formula & symmetry & case & functional & remark & result \\
\hline
Ga6AlSb2As5 & Cm & - & PET-OMAD-S (machine-learned potential) & - & heat of formation -0.3 eV per atom \\
zinc-blende GaSb & F-43m & - & DFT-LDA & - & V/N 28 Å^3/atom \\
Y$_2$O$_3$ & R$\bar{3}$c & (11$\bar{2}$0) in-plane biaxial strain of -0.8% & DFT (PBE) & - & (11$\bar{2}$0) out-of-plane strain 0.659 % \\
MgPb$_4$Se$_3$Te$_2$ & Cm & +1.5% [100]/[010] shear strain & SevenNet-l3i5 (machine-learned potential) & - & total energy per atom referenced to zero strain 0.265 meV per atom; shear stress τ 0.183 GPa \\
Zr4CAs4 & I4/mmm & at 2 GPa & DFT (PBE) & - & calculated band-gap energy 0.0 eV \\
Ba$_2$SbTaO$_6$ & P4/mmm & - & PET-OMat-S (machine-learned potential) & - & arithmetic mean of the Voigt and Reuss shear moduli 61.09 GPa; polycrystalline Young's modulus (Hill) 156.5 GPa; elastic stiffness coefficient c$_{11}$ 253.4 GPa; elastic stiffness coefficient c$_{12}$ 71.95 GPa; elastic stiffness coefficient c$_{13}$ 65.93 GPa; elastic stiffness coefficient c$_{33}$ 173.2 GPa \\
ordered Ta$_{0.5}$Nb$_{0.5}$C & P3m1 & - & DFT-LDA & doubtful: it includes the strain energy of another functional's geometry & total energy with respect to the P$\bar{3}$m1 structure -1.80 meV per atom \\
ordered Mg$_{0.4}$Zn$_{0.6}$O & Cm & biaxially strained by +2.4% in the (001) plane, cell otherwise fixed & MACE-MPA-0 (machine-learned potential) & - & total energy per atom referenced to zero strain 11.43 meV per atom; average in-plane normal stress (+ tensile, − compressive) 5.816 GPa \\